According to r²SCAN, Al4CoEu2Si2 (I4/mmm) has a shear modulus of 52 GPa and a Young's modulus of 126 GPa.

According to r²SCAN, the (112) surface of Mo2CoB2 (Immm) (no spin) has a surface energy of 3.18 J/m².

According to r2SCAN+rVV10, Ag2GeHgS3Se (Pmn2_1) has a volume of 23.4 Å³ per atom.

At the r²SCAN level, Nd3IO7 (C2221) (remark: 4f levels left out) shows a theoretical least direct gap of 1.93 eV.

At the r²SCAN level, the (013) surface of Lu2WO6 (P2/c) (remark: with the H2O split) shows an adsorption energy of H2O on a metal or metalloid ion of -1.71 eV and an adsorption energy of H2O on a metal or metalloid ion less that of NH3 of -0.35 eV.

According to r²SCAN, the Mn2N3Na(001) surface (Cmc2_1) has an adsorption energy of whole H2O in r2SCAN of -0.57 eV.

At the r²SCAN level, Cu3La (Pnma) shows a volume of 17.6 Å³ per atom.

At the r2SCAN0 level, Ba24O32PrSr7 (R3m) (remark: 4f levels left out) shows a theoretical band gap of 0.00 eV.

At the r²SCAN level, a neutral B vacancy in PbGaO(BO3) (Pnma) shows a change of the net moment by a vacancy of 1 μB.

At the r2SCAN+rVV10 level, the Sn2Te3(102) surface (Pnma) shows a surface energy of 0.26 J/m².

According to r²SCAN, the Ni3W(101) surface (I4/mmm) (no spin) has a surface energy of 3.01 J/m².

At the r2SCAN+rVV10 level, CoGa3GeHo (I4/mmm) shows a volume of 16.4 Å³ per atom.

At the r2SCAN+U level, INaNiO6 (P312) shows a shear modulus of 41 GPa and a Young's modulus of 102 GPa.

According to r2SCAN, against HSE06's band edges, an oxygen vacancy (V_O) in GaO (Imm2) has a O vacancy's donor level below the conduction-band bottom of 2.33 eV and a defect's deepest level, from the nearer band edge of 0.48 eV.

At the r²SCAN level, the (112) surface of AgCuZnSnTe4 (I-4) (remark: on the Te side of (112), next to Ag and Te) shows an energy of H2's fragments side by side in r2SCAN of 0.09 eV.

According to r²SCAN, the Al6Ca3Pt4Zn(010) surface (Immm) has an adsorption energy of whole N2 in r2SCAN of -1.49 eV.

According to G0W0 with the Bethe-Salpeter equation (from r2SCAN), LaO4Ta (Pbcm) has a theoretical optical gap by G0W0 and the Bethe-Salpeter equation of 4.13 eV and a theoretical binding energy of the exciton that the optical gap counts of 0.48 eV.

According to r2SCANh, Ge4P15SbSi4Zn8 (P1) has a theoretical band gap of 1.76 eV.

According to r2SCAN+rVV10, MoSb32Sm16Zn7 (I-42m) has a density of 7.57 g/cm³, an energy above competing phases of 32 meV/atom and a states at Fermi level of 0.24 per eV per atom.

At the G0W0 from r2SCAN level, CaSn4Te5 (I4/mmm) shows a theoretical band gap by G0W0 of 0.63 eV.

According to r²SCAN, Ca2O8Pb3 (C2/m) has a bulk modulus of 101 GPa.

At the r2SCAN+rVV10 level, the CGa3N3Si(120) surface (Pmn2_1) (against: CdTe) shows a semilocal ionisation energy of 5.72 eV and a semilocal electron affinity of 3.03 eV.

According to r2SCAN+rVV10, CrHoO3 (Pnma) has a density of 8.21 g/cm³ and an energy above competing phases of -71 meV/atom.

According to r2SCAN+rVV10, SSe3V2 (P-6m2) (remark: the magnetic order is undecided) has a net magnetic moment of 0.00 μB per atom.